Computed values

Task: estimate the r²SCAN+rVV10 result for MoF6 adsorbed on bare cubic TaN(100), distorted (1.54 nm² cell) (remark: a structure isn't fully relaxed; the ideal slab's distortion is peculiar to this cell).
Answer: nearest-neighbour distance from the molecule's F to surface Ta 2.06 angstrom, nearest-neighbour distance from the molecule's Mo to surface N 2.19 angstrom, maximum fractional increase in the molecule's Mo-F bond length upon adsorption 17 % and Bader charge of the adsorbate -1.90 e